DFT results

## W<sub>2</sub>N (space group I4<sub>1</sub>/amd), Y at the W position (Y<sub>W</sub>)
optB86b-vdW on r²SCAN geometries results
remark: not checked against measurements; the host's order may not be its lowest
solution energy of Y relative to bulk Y and bulk W: -1.40 eV

## Ru2Al3 (space group I4/mmm), Cu on Al's site, the lowest of the inequivalent sites
RPBE on r²SCAN geometries results
remark: not checked against measurements
solution energy of Cu relative to bulk Cu and bulk Al: 1.63 eV

## RhSi (space group Pnma), P trapped at a vacancy of Si, P next to 6 Rh and 2 Si, including the vacancy's formation, P taken from PH3 with release of H2, removed Si referred to the pure element
r²SCAN+rVV10 on rescaled r²SCAN geometries results
remark: not checked against measurements
solution energy E<sub>sol</sub> excluding zero-point energy: 0.03 eV
dissolution energy with r2SCAN zero-point correction: -0.15 eV

## Pd<sub>2</sub>Si (space group P-62m), Li at the Pd position (Li<sub>Pd</sub>), most favorable crystallographically distinct site
r2SCAN meta-GGA results
remark: not checked against measurements
solution energy of Li relative to bulk Li and bulk Pd: -0.05 eV

## Ti<sub>5</sub>Si<sub>3</sub> (space group P6<sub>3</sub>/mcm), Cr at the Ti position (Cr<sub>Ti</sub>), lowest of the nonequivalent sites, elemental-reference or zero-vacancy-energy bounds for the rich limits, equilibrium with other compounds disregarded
optB86b-vdW on r²SCAN geometries results
remark: not checked against measurements
heat of solution of bulk chromium at the Ti-rich limit: 0.49 eV
heat of solution of bulk chromium at the Si-rich limit: -0.75 eV

## Ti2CN (space group I41/amd), interstitial Na, an ordered alloy
r2SCAN meta-GGA results
remark: not checked against measurements
Na defect formation energy (reference: elemental bulk Na): 9.72 eV

## HfN (space group Fm-3m), Cr at the Hf position (Cr<sub>Hf</sub>)
RPBE on r²SCAN geometries results
remark: not checked against measurements
solution energy of Cr relative to bulk Cr and bulk Hf: 2.73 eV

## RhAl (space group Pm-3m), In at the Al position (In<sub>Al</sub>)
RPBE on r²SCAN geometries results
remark: not checked against measurements
solution energy of In relative to bulk In and bulk Al: 1.99 eV

## NiSi (space group Pnma), Os at the Ni position (Os<sub>Ni</sub>), chemical-potential range limited by precipitation of the pure elements or by vacancies forming spontaneously, without other compounds as competing phases
optB86b-vdW on r²SCAN geometries results
remark: not checked against measurements
heat of solution of bulk osmium at the Ni-rich limit: 0.47 eV
heat of solution of bulk osmium at the Si-rich limit: -0.51 eV

## Mo<sub>3</sub>Al (space group Pm-3n), Pt at the Al position (Pt<sub>Al</sub>)
RPBE on r²SCAN geometries results
remark: not checked against measurements
solution energy of Pt relative to bulk Pt and bulk Al: 0.61 eV

## an extra Ni atom in amorphous HfAl2O5, charge 0, mean over cells' lowest sites
PBEsol on r²SCAN geometries results
remark: not checked against measurements; a learned potential made the glass
formation energy in the Ni-rich limit (bulk Ni reference): 1.82 eV
solution energy relative to a free Ni atom: -3.64 eV

## ruthenium interstitial in amorphous TeO<sub>2</sub>, defect charge +4, E<sub>F</sub> at mid-gap, mean over cells (lowest-energy site in each)
HSE06 on r²SCAN geometries results
remark: not checked against measurements; a learned potential made the glass
solution energy relative to a free Ru atom: -3.87 eV

## Ni<sub>2</sub>Si (space group Pnma), Ca at the Si position (Ca<sub>Si</sub>), chemical-potential range limited by precipitation of the pure elements or by vacancies forming spontaneously, without other compounds as competing phases
r2SCAN meta-GGA results
remark: not checked against measurements
heat of solution of bulk calcium at the Ni-rich limit: 1.29 eV
heat of solution of bulk calcium at the Si-rich limit: 2.87 eV

## AuAl<sub>2</sub> (space group Fm-3m), Ga at the Al position (Ga<sub>Al</sub>), chemical-potential range limited by precipitation of the pure elements or by vacancies forming spontaneously, without other compounds as competing phases
r2SCAN meta-GGA results
remark: not checked against measurements
heat of solution of bulk gallium at the Au-rich limit: -0.32 eV
heat of solution of bulk gallium at the Al-rich limit: 0.40 eV

## Ni2Al3 (space group P-3m1), Y on Ni's site, rich limits set by the pure elements or spontaneous vacancies, ignoring other compounds
r2SCAN meta-GGA results
remark: not checked against measurements
heat of solution of bulk yttrium at the Ni-rich limit: 3.39 eV
heat of solution of bulk yttrium at the Al-rich limit: 1.80 eV

## iridium interstitial in amorphous Zn<sub>2</sub>SiO<sub>4</sub>, net charge 0, mean of per-cell minimum-energy sites
HSE06 on r²SCAN geometries results
remark: not checked against measurements; a learned potential made the glass; charge or spin leaves the guest in some cells; an electronic state is unsure
solution energy relative to a free Ir atom: -3.09 eV